tetragonal MgAg5Sb in P4/mmm / r²SCAN / atomic volume 19.9 Å3/atom
Yb2Pb in P63/mmc / r²SCAN / avg. Bader vol. (Yb) 20.7 Å3 / avg. Bader vol. (Pb) 45.9 Å3
tetragonal Zr2Pd9In in P4/mmm / r²SCAN / In 5p orbital occupancy per atom 1.9 / In 5p-band center vs. EF (occupied states) -3.79 eV
tetragonal K2UWO6 in I4/mmm / r2SCAN+U shifted to the HSE06 gap / static index of refraction (electronic only) 2.30 / ion-clamped dielectric constant 5.28 / real part of the complex refractive index at 589 nm 2.58 / Δn (long-wavelength limit) 0.149 / birefringence Δn at 589 nm 0.554 / threshold energy for direct absorption of 1 per micrometer 1.44 eV